TlBiO2 in I-4m2, #119
functional: DFT-PBEsol
net spin moment: 0.0 Bohr magnetons per atom

In2ZrBr6 in Fm-3m, #225
functional: rev-vdW-DF2
net spin moment: 0.0 Bohr magnetons per atom

Mg7O6(OH)2 in I4/mmm, #139
functional: DFT (r2SCAN)
net spin moment: 0.0 Bohr magnetons per atom

cesium potassium antimonide (CsK2Sb) in Fm-3m, #225
functional: hybrid DFT (HSE06)
net spin moment: 0.0 Bohr magnetons per atom

Li2MnN2H2 in Ibam, #72
functional: DFT (r2SCAN)
net spin moment: 0.0 Bohr magnetons per atom

LiBaCa3C6N3 in R3m, #160
functional: DFT (r2SCAN)
net spin moment: 0.0 Bohr magnetons per atom

FeRuF6 in P21/c
functional: r2SCAN+rVV10
net spin moment: 0.0 Bohr magnetons per atom

NaHf2N3 in Immm, #71
functional: DFT (r2SCAN)
net spin moment: 0.0 Bohr magnetons per atom

Tl3MnBr5 in Cmcm, #63
functional: r2SCAN+rVV10
net spin moment: 0.0 Bohr magnetons per atom

AgFeF3 in Cmcm
functional: r2SCAN+U
net spin moment: 0.0 Bohr magnetons per atom

Cs3Sn2Br7 in I4/mmm, #139
functional: DFT (r2SCAN)
net spin moment: 0.0 Bohr magnetons per atom

SrCaF4 in I41/amd
functional: DFT (r2SCAN)
net spin moment: 0.0 Bohr magnetons per atom